Q: What does PBEsol ΔSCF on HSE06 geometries give for a Si atom (bonded to 3 N at 1.79 to 1.97 Å; 0.0 Å from the defect's centre; 2.5 Å into the amorphous Si3N4 from the interface) at a Si dangling bond (backed by three N) (charge -1; 2.5 Å into the amorphous Si3N4 from the interface) in a stack of structural model 2 of the SiO₂ film on Si₃N₄ (remark: atoms' shifts narrowly missed their lab check; one small model of the interface; the frozen core made Si's shifts 12% too large in test molecules)?
A: The ΔBE(Si 2p) vs. the interior mean of defect-free amorphous Si₃N₄ is -1.92 eV, the initial-state Si 2p CLS vs. the mean line of the defect-free a-Si₃N₄ interior is -1.93 eV and the core-hole screening part of the silicon 2p XPS peak shift from the mean position inside the defect-free amorphous Si₃N₄ layer is 0.01 eV.

Q: What does r2SCAN ΔSCF give for a B-for-C substitution neighboring a native C interstitial in 4H-silicon carbide in P6₃mc, hexagonal (4H polytype, charge -1, on the C site with 4 Si at 1.89 Å, atom: Si with 3 C at 1.86 to 1.89 Å and 1 B at 1.89 Å, 1.9 Å from the defect) (remark: such values missed their lab check; the frozen core may make Si's shifts 10 to 20% too large)?
A: The Si 2p core-level shift relative to the same site in the perfect crystal is -1.37 eV, the ΔEB(Si 2p) relative to the perfect-crystal Si site average is -1.35 eV, the initial-state contribution to the Si 2p core-level shift relative to the same site in the perfect crystal is -1.23 eV and the core-hole screening component of the silicon 2p XPS chemical shift vs. the same crystallographic site in the defect-free crystal is -0.14 eV.

Task: estimate the PBEsol ΔSCF on HSE06 geometries result for a Si atom (bonded to 4 Si at 2.32 to 2.38 Å; 1.8 Å into the Si from the Si/SiO2 interface at the channel's lower face) in a stack of ZrO₂/SiO₂ gate stack on Si(001) (remark: atoms' shifts narrowly missed their lab check; one small model of the interface; the frozen core made Si's shifts 12% too large in test molecules).
Answer: ΔBE(Si 2p) vs. the mean in the Si interior -0.16 eV, initial-state Si 2p core-level shift with respect to the average line position in the Si interior -0.26 eV and final-state contribution to the Si 2p core-level shift relative to the mean line inside the silicon 0.10 eV

Q: What does HSE06 ΔSCF give for a Si atom (bonded to 1 H at 1.58 Å and 3 Si at 2.30 to 2.33 Å; bonded to the added H; 7.5 Å into the Si from the interface) at interstitial H (charge +1; 8.1 Å into the Si from the interface) in a stack of SiO₂ on (001)-oriented Si with 1.5% compressive biaxial strain applied (remark: atoms' shifts narrowly missed their lab check; one small model of the interface; the frozen core made Si's shifts 12% too large in test molecules)?
A: The Si 2p BE shift (zero at the mean line inside defect-free Si) is 1.06 eV.

Q: What does r2SCAN ΔSCF give for a Si-for-As substitution neighboring a missing As atom in zinc-blende gallium arsenide (charge 0, atom: Si with 4 Ga at 2.34 to 2.41 Å, part of the defect) (remark: such values missed their lab check; one k-point can split like atoms by about 0.3 eV; the frozen core may make Si's shifts 10 to 20% too large)?
A: The Si 2p BE shift referenced to the silicon-on-gallium defect with charge +1 is -2.58 eV, the initial-state component of the Si 2p XPS chemical shift, referenced to silicon substituting for gallium in the +1 charge state is -2.50 eV and the final-state relaxation contribution to the Si 2p BE shift (reference: Si on the Ga sublattice at charge +1) is -0.08 eV.

Task: estimate the r2SCAN ΔSCF on HSE06 geometries result for a Si atom (bonded to 3 O at 1.57 to 1.63 Å and 1 F at 1.63 Å; bonded to the added F; 0.1 Å into the amorphous Al2O3 from the interface) at an O vacancy with added F (charge +1; 0.3 Å into the amorphous Al2O3 from the interface) in a stack of a-Al₂O₃-coated a-SiO₂ (remark: atoms' shifts narrowly missed their lab check; one small model of the interface; includes a wider rearrangement of the stack; the frozen core made Si's shifts 12% too large in test molecules; includes this model's interface dipole).
Answer: ΔBE(Si 2p) vs. the interior mean of defect-free amorphous SiO₂ 1.24 eV

Task: estimate the HSE06 ΔSCF on r2SCAN geometries result for a N-for-O substitution neighboring a S-for-O substitution in alpha-quartz silica (charge -1, atom: Si with 1 N at 1.61 Å, 2 O at 1.65 to 1.66 Å and 1 S at 2.14 Å, 1.6 Å from the defect) (remark: such values missed their lab check; the frozen core may make Si's shifts 10 to 20% too large).
Answer: ΔBE(Si 2p) vs. defect-free bulk -2.63 eV

Task: estimate the r2SCAN ΔSCF on HSE06 geometries result for a Si atom (bonded to 3 O at 1.61 to 1.68 Å and 1 Si at 2.36 Å; 1.4 Å from the defect's centre; 1.3 Å into the amorphous SiO2 from the SiO2/HfO2 interface nearest the channel's upper face) at an O vacancy (charge 0; 1.6 Å into the amorphous SiO2 from the SiO2/HfO2 interface nearest the channel's upper face) in a stack of HfO2/SiO2 on Si(110) (remark: atoms' shifts narrowly missed their lab check; one small model of the interface; the frozen core made Si's shifts 12% too large in test molecules).
Answer: Si 2p BE shift vs. the same atom without the defect -0.63 eV

Q: What does r2SCAN ΔSCF on HSE06 geometries give for a Si atom (bonded to 4 O at 1.60 to 1.63 Å; 4.6 Å from the defect's centre; 4.9 Å into the amorphous SiO2 from the interface at the Si face (0001) of 4H-SiC) at interstitial H (charge +1; 1.6 Å into the amorphous SiO2 from the interface at the Si face (0001) of 4H-SiC) in a stack of nitrided SiO₂ film on the polar 4H-SiC surfaces (remark: atoms' shifts narrowly missed their lab check; one small model of the interface; the frozen core made Si's shifts 12% too large in test molecules; includes this model's interface dipole)?
A: The Si 2p XPS chemical shift from the mean binding energy in the defect-free 4H-SiC interior is 2.85 eV.

Q: What does r2SCAN ΔSCF give for a substitutional O dopant in c-silicon (charge 0, atom: Si with 1 O at 1.69 Å and 3 Si at 2.34 to 2.47 Å, 1.7 Å from the defect) (remark: such values missed their lab check; one k-point can split like atoms by about 0.3 eV; the frozen core may make Si's shifts 10 to 20% too large)?
A: The ΔBE(Si 2p) vs. defect-free bulk is 1.07 eV, the initial-state term of ΔEB(Si 2p) (defective minus perfect crystal) is 0.88 eV and the screening contribution to the Si 2p binding-energy shift with respect to the pristine crystal is 0.19 eV.

Task: estimate the r2SCAN ΔSCF on HSE06 geometries result for a Si atom (bonded to 1 H at 1.48 Å and 3 Si at 2.35 to 2.38 Å; 0.6 Å into the Si from the Si/SiO2 interface at the channel's lower face) in a stack of Al₂O₃/SiO₂ gate stack on Si(001) (remark: atoms' shifts narrowly missed their lab check; one small model of the interface; the frozen core made Si's shifts 12% too large in test molecules).
Answer: ΔBE(Si 2p) vs. the mean in the Si interior -0.03 eV

Q: What does r2SCAN ΔSCF on HSE06 geometries give for a Si atom (bonded to 2 O at 1.63 to 1.65 Å and 2 Ge at 2.34 to 2.39 Å; 0.5 Å into the Si0.5Ge0.5 from the Si0.5Ge0.5/SiO2 interface at the channel's upper face) in a stack of HfO2/SiO2 on Si0.5Ge0.5(001) strained to Si (remark: atoms' shifts narrowly missed their lab check; one small model of the interface; the alloy is an ordered stand-in; the frozen core made Si's shifts 12% too large in test molecules)?
A: The Si 2p binding energy shift relative to the average inside the Si₀.₅Ge₀.₅ layer is 1.75 eV.